Simulation summary

Calculations on chalcopyrite ZnGeP<sub>2</sub> with revPBE+D3 (remark: the highest of several in any direction) yield a longitudinal-optical (LO) phonon frequency at the Brillouin zone center of 411 cm⁻¹.
With r2SCAN+rVV10, we obtain for tetragonal BiOCl (P4/nmm) (remark: the highest of several in any direction) a longitudinal-optical (LO) phonon frequency at the Brillouin zone center of 542 cm⁻¹.
Calculations on rock-salt CoO with vdW-DF3-opt2 (remark: the mean of the levels into which its lower symmetry splits it; the same as its TO mode, since it is a metal in this method) yield a longitudinal-optical (LO) phonon frequency at the Brillouin zone center of 362 cm⁻¹. Experiment gives it a zone-centre LO phonon of 552 cm⁻¹ (rock-salt, 298 K, IR reflectance).
Calculations on ZnWO<sub>4</sub> (P2/c) with r²SCAN (remark: the highest of several in any direction) yield a longitudinal-optical (LO) phonon frequency at the Brillouin zone center of 907 cm⁻¹.
With r2SCAN+D4, we obtain for rutile ZnF2 (P42/mnm) (remark: the highest of several in any direction) a longitudinal-optical (LO) phonon frequency at the Brillouin zone center of 512 cm⁻¹.
With r2SCANh, we obtain for xenotime ErPO<sub>4</sub> (remark: the highest of several in any direction) a longitudinal-optical (LO) phonon frequency at the Brillouin zone center of 1211 cm⁻¹.
With GGA-PBEsol, we obtain for ZrS<sub>3</sub> (P2<sub>1</sub>/m) (remark: the highest of several in any direction) a longitudinal-optical (LO) phonon frequency at the Brillouin zone center of 515 cm⁻¹.
With r²SCAN, we obtain for rutile MgF2 (P42/mnm) (remark: the highest of several in any direction) a longitudinal-optical (LO) phonon frequency at the Brillouin zone center of 623 cm⁻¹.